DFT results

Cu in Fm-3m, cleavage along a (111) plane doped with Pd at Cu sites, Pd areal density 4.52 nm⁻², i.e. 1 per 4 in-plane primitive cells, uncharged cell, interlayer spacing 2.06 Å at the cut / r²SCAN / traction at a rigid opening displacement of 0.25 Å 18.5 GPa / traction at a rigid opening displacement of 0.45 Å 21.7 GPa / traction at a rigid opening displacement of 0.65 Å 20.6 GPa / traction at a rigid opening displacement of 0.9 Å 17.0 GPa / traction at a rigid opening displacement of 1.4 Å 10.0 GPa / traction at a rigid opening displacement of 2.2 Å 3.73 GPa
Si in Fd-3m, cleavage along a (111) plane doped with As at Si sites, As areal density 1.95 nm⁻², i.e. 1 per 4 in-plane primitive cells, uncharged cell, interlayer spacing 2.36 Å at the cut / r²SCAN / traction at a rigid opening displacement of 0.25 Å 15.7 GPa / traction at a rigid opening displacement of 0.45 Å 18.9 GPa / traction at a rigid opening displacement of 0.53 Å 19.1 GPa / traction at a rigid opening displacement of 0.65 Å 18.8 GPa / traction at a rigid opening displacement of 0.9 Å 16.4 GPa / traction at a rigid opening displacement of 1.4 Å 11.5 GPa
Ag in Fm-3m, cleavage through a sheet of Cu on Ag sites in the (111) plane, 3.42 Cu per nm² or 1 per 4 primitive cells of the plane, neutral cell, cut between atomic planes 2.37 Å apart / r²SCAN / traction at a rigid opening displacement of 0.25 Å 10.7 GPa / traction at a rigid opening displacement of 0.45 Å 13.0 GPa / traction at a rigid opening displacement of 0.51 Å 13.1 GPa / traction at a rigid opening displacement of 0.65 Å 12.7 GPa / traction at a rigid opening displacement of 0.9 Å 11.0 GPa / traction at a rigid opening displacement of 1.4 Å 6.98 GPa
zirconium nitride (ZrN) in Fm-3m, (100) cleavage, cleavage across an interplanar gap of 2.29 Å, exposing Zr and N atoms on each side / r²SCAN / traction at a rigid opening displacement of 1.4 Å 8.20 GPa / traction at a rigid opening displacement of 1.9 Å 3.37 GPa / traction at a rigid opening displacement of 2.6 Å 1.86 GPa / traction at a rigid opening displacement of 3.6 Å 1.20 GPa
Al in Fm-3m, cleavage through a sheet of Ag on Al sites in the (111) plane, 3.63 Ag per nm² or 1 per 4 primitive cells of the plane, neutral cell, cut between atomic planes 2.30 Å apart / r²SCAN / traction at a rigid opening displacement of 0.25 Å 10.1 GPa / traction at a rigid opening displacement of 0.45 Å 12.2 GPa / traction at a rigid opening displacement of 0.65 Å 11.5 GPa / traction at a rigid opening displacement of 0.9 Å 9.21 GPa / traction at a rigid opening displacement of 1.4 Å 5.28 GPa / traction at a rigid opening displacement of 2.2 Å 2.24 GPa
TaAl3 in I4/mmm, cleavage on the (100) plane, D022 structure, cut between atomic planes 1.92 Å apart, with Ta and Al outermost on both sides / r²SCAN / traction at a rigid opening displacement of 1.05 Å 26.5 GPa / traction at a rigid opening displacement of 1.4 Å 16.7 GPa / traction at a rigid opening displacement of 1.9 Å 6.40 GPa / traction at a rigid opening displacement of 2.6 Å 2.17 GPa / traction at a rigid opening displacement of 3.6 Å 0.78 GPa
aluminum nitride (AlN) in P63mc, (11-20) cleavage, wurtzite-type, cleavage plane between layers spaced 1.55 Å apart, exposing aluminum and nitrogen on each face / r²SCAN / traction at a rigid opening displacement of 1.05 Å 31.6 GPa / traction at a rigid opening displacement of 1.4 Å 20.0 GPa / traction at a rigid opening displacement of 1.9 Å 9.24 GPa / traction at a rigid opening displacement of 2.6 Å 3.11 GPa / traction at a rigid opening displacement of 3.6 Å 0.68 GPa
SiC in F-43m, (110) cleavage, cleavage across an interplanar gap of 1.54 Å, exposing Si and C atoms on each side / r²SCAN / traction at a rigid opening displacement of 1.4 Å 30.7 GPa / traction at a rigid opening displacement of 1.9 Å 13.9 GPa / traction at a rigid opening displacement of 2.6 Å 4.01 GPa / traction at a rigid opening displacement of 3.6 Å 0.79 GPa
NiAl in Pm-3m, cleavage on the (110) plane, cut between atomic planes 2.02 Å apart, with Ni and Al outermost on both sides / r²SCAN / traction at a rigid opening displacement of 0.15 Å 15.5 GPa / traction at a rigid opening displacement of 0.3 Å 23.9 GPa / traction at a rigid opening displacement of 0.45 Å 27.7 GPa / traction at a rigid opening displacement of 0.52 Å 27.9 GPa / traction at a rigid opening displacement of 0.6 Å 27.7 GPa / traction at a rigid opening displacement of 0.8 Å 25.3 GPa
molybdenum silicide (MoSi2) in I4/mmm, (103) cleavage, C11b, Mo–Si/Mo–Si cleavage, interplanar distance 2.00 Å at the cut / r²SCAN (remark: r2SCAN probably overstates the clean faces' magnetism) / traction at a rigid opening displacement of 0.15 Å 23.8 GPa / traction at a rigid opening displacement of 0.3 Å 37.4 GPa / traction at a rigid opening displacement of 0.45 Å 43.3 GPa / traction at a rigid opening displacement of 0.53 Å 44.0 GPa / traction at a rigid opening displacement of 0.6 Å 43.5 GPa / traction at a rigid opening displacement of 0.8 Å 37.9 GPa
Zn in P63/mmc, (10-10) cleavage, cleaved between atomic layers spaced 1.51 Å apart / r²SCAN / traction at a rigid opening displacement of 1.05 Å 9.53 GPa / traction at a rigid opening displacement of 1.4 Å 5.76 GPa / traction at a rigid opening displacement of 1.9 Å 2.96 GPa / traction at a rigid opening displacement of 2.6 Å 1.36 GPa / traction at a rigid opening displacement of 3.6 Å 0.42 GPa
WSi2 in I4/mmm, cleavage on the (100) plane, C11b structure, cut between atomic planes 1.61 Å apart, with W and Si outermost on both sides / r²SCAN / traction at a rigid opening displacement of 1.4 Å 20.0 GPa / traction at a rigid opening displacement of 1.9 Å 10.8 GPa / traction at a rigid opening displacement of 2.6 Å 3.70 GPa / traction at a rigid opening displacement of 3.6 Å 0.98 GPa
aluminum oxide (Al2O3) in R-3c, (01-12) cleavage through a layer of interstitial H, corundum structure, 8.2 H/nm² (2 per primitive surface cell), charge-neutral cell, cleaved between atomic planes spaced 1.35 Å apart, both surfaces O-terminated / r²SCAN / traction at a rigid opening displacement of 0.25 Å 30.7 GPa / traction at a rigid opening displacement of 0.39 Å 33.6 GPa / traction at a rigid opening displacement of 0.45 Å 33.3 GPa / traction at a rigid opening displacement of 0.65 Å 29.1 GPa / traction at a rigid opening displacement of 0.9 Å 21.7 GPa / traction at a rigid opening displacement of 1.4 Å 10.5 GPa
Ru in P63/mmc, (0001) cleavage, cleaved between atomic layers spaced 2.13 Å apart / r²SCAN / traction at a rigid opening displacement of 1.05 Å 30.1 GPa / traction at a rigid opening displacement of 1.4 Å 21.3 GPa / traction at a rigid opening displacement of 1.9 Å 11.4 GPa / traction at a rigid opening displacement of 2.6 Å 4.12 GPa / traction at a rigid opening displacement of 3.6 Å 1.00 GPa
intermetallic RuAl in Pm-3m, (110) cleavage, cleavage across an interplanar gap of 2.11 Å, exposing Ru and Al atoms on each side / r²SCAN (remark: r2SCAN probably overstates the clean faces' magnetism) / traction at a rigid opening displacement of 0.15 Å 19.2 GPa / traction at a rigid opening displacement of 0.3 Å 30.0 GPa / traction at a rigid opening displacement of 0.45 Å 34.6 GPa / traction at a rigid opening displacement of 0.55 Å 35.4 GPa / traction at a rigid opening displacement of 0.6 Å 35.2 GPa / traction at a rigid opening displacement of 0.8 Å 31.9 GPa
cerium oxide (CeO2) in Fm-3m, (111) cleavage, fluorite lattice, both fracture surfaces ending in O layers, originally 1.57 Å apart / r²SCAN / traction at a rigid opening displacement of 1.05 Å 8.34 GPa / traction at a rigid opening displacement of 1.4 Å 5.00 GPa / traction at a rigid opening displacement of 1.9 Å 2.28 GPa / traction at a rigid opening displacement of 2.6 Å 0.71 GPa / traction at a rigid opening displacement of 3.6 Å 0.12 GPa
Rh in Fm-3m, (110) cleavage, cleaved between atomic layers spaced 1.34 Å apart / r²SCAN (remark: r2SCAN probably overstates the clean faces' magnetism) / traction at a rigid opening displacement of 0.15 Å 19.5 GPa / traction at a rigid opening displacement of 0.3 Å 29.3 GPa / traction at a rigid opening displacement of 0.45 Å 33.1 GPa / traction at a rigid opening displacement of 0.55 Å 33.7 GPa / traction at a rigid opening displacement of 0.6 Å 33.6 GPa / traction at a rigid opening displacement of 0.8 Å 31.6 GPa
cobalt silicide (CoSi2) in Fm-3m, (100) cleavage, fluorite phase, cleavage between atomic layers spaced by 1.33 Å, one face ending in cobalt and the other in silicon / r²SCAN (remark: r2SCAN probably overstates the clean faces' magnetism) / traction at a rigid opening displacement of 1.4 Å 20.8 GPa / traction at a rigid opening displacement of 1.9 Å 12.5 GPa / traction at a rigid opening displacement of 2.6 Å 4.96 GPa / traction at a rigid opening displacement of 3.6 Å 1.35 GPa
Co in P63/mmc, cleavage along a (0001) plane doped with Ni at Co sites, Ni areal density 4.78 nm⁻², i.e. 1 per 4 in-plane primitive cells, uncharged cell, interlayer spacing 1.98 Å at the cut / PBEsol / traction at a rigid opening displacement of 0.25 Å 29.5 GPa / traction at a rigid opening displacement of 0.45 Å 35.7 GPa / traction at a rigid opening displacement of 0.53 Å 35.9 GPa / traction at a rigid opening displacement of 0.65 Å 35.2 GPa / traction at a rigid opening displacement of 0.9 Å 30.2 GPa / traction at a rigid opening displacement of 1.4 Å 17.8 GPa
lithium niobium oxide (LiNbO3) in R3c, (11-20) cleavage, LiNbO3-type structure, a corrugated cut whose sides interlock by 0.73 Å, with O outermost on both sides / r²SCAN (remark: this cut was chosen for its relaxed work, and a flat one may break fewer bonds) / traction at a rigid opening displacement of 0.15 Å 13.1 GPa / traction at a rigid opening displacement of 0.3 Å 21.4 GPa / traction at a rigid opening displacement of 0.45 Å 25.4 GPa / traction at a rigid opening displacement of 0.6 Å 26.8 GPa / traction at a rigid opening displacement of 0.8 Å 25.5 GPa / traction at a rigid opening displacement of 1.05 Å 21.9 GPa
titanium silicide (TiSi2) in Fddd, (100) cleavage, C54 crystal, b axis shortest and c longest, split between planes spaced 0.62 Å to give two silicon-terminated surfaces / r²SCAN (remark: r2SCAN probably overstates the clean faces' magnetism) / traction at a rigid opening displacement of 1.05 Å 23.7 GPa / traction at a rigid opening displacement of 1.4 Å 17.6 GPa / traction at a rigid opening displacement of 1.9 Å 8.72 GPa / traction at a rigid opening displacement of 2.6 Å 2.50 GPa / traction at a rigid opening displacement of 3.6 Å 0.75 GPa
Mo in Im-3m, cleavage on the (310) plane, cut between atomic planes 1.00 Å apart / r²SCAN (remark: r2SCAN probably overstates the clean faces' magnetism) / traction at a rigid opening displacement of 0.15 Å 21.1 GPa / traction at a rigid opening displacement of 0.3 Å 33.4 GPa / traction at a rigid opening displacement of 0.45 Å 39.4 GPa / traction at a rigid opening displacement of 0.6 Å 41.2 GPa / traction at a rigid opening displacement of 0.8 Å 39.8 GPa / traction at a rigid opening displacement of 1.05 Å 35.1 GPa
Be in P63/mmc, (0001) cleavage, cleaved between atomic layers spaced 1.78 Å apart / r²SCAN / traction at a rigid opening displacement of 1.05 Å 15.9 GPa / traction at a rigid opening displacement of 1.4 Å 6.84 GPa / traction at a rigid opening displacement of 1.9 Å 2.57 GPa / traction at a rigid opening displacement of 2.6 Å 1.11 GPa / traction at a rigid opening displacement of 3.6 Å 0.38 GPa
barium titanium oxide (BaTiO3) in P4mm, (100) cleavage, tetragonal perovskite structure, cut between atomic planes 1.99 Å apart, with Ti and O outermost on one side and Ba and O on the other / r²SCAN (remark: in r2SCAN the structure is unstable, or nearly so, even before it's strained) / traction at a rigid opening displacement of 1.4 Å 8.05 GPa / traction at a rigid opening displacement of 1.9 Å 4.19 GPa / traction at a rigid opening displacement of 2.6 Å 1.57 GPa / traction at a rigid opening displacement of 3.6 Å 0.35 GPa